Calculated properties

## AlH2(N(CH3)3) adsorbed on the Ir(111) surface
rev-vdW-DF2 results
shortest Al-Ir distance (adsorbate Al, surface Ir): 2.36 Å
shortest H-Ir distance (adsorbate H, surface Ir): 1.65 Å
intramolecular Al–N bond length of the adsorbed species: 1.98 Å
intramolecular C–N bond length of the adsorbed species: 1.49 Å
largest Al-H bond length inside the adsorbate: 2.02 Å

## AlHF2 adsorbed on Al/Ir-terminated IrAl(110)
rev-vdW-DF2 results
remark: a bond is so stretched that an adsorbate may be little more than its pieces
shortest Al-Ir distance (adsorbate Al, surface Ir): 2.45 Å
minimum Al(ads)-Al(surf) bond distance: 2.72 Å
shortest F-Al distance (adsorbate F, surface Al): 1.93 Å
shortest H-Ir distance (adsorbate H, surface Ir): 1.64 Å
largest Al-F bond length inside the adsorbate: 1.80 Å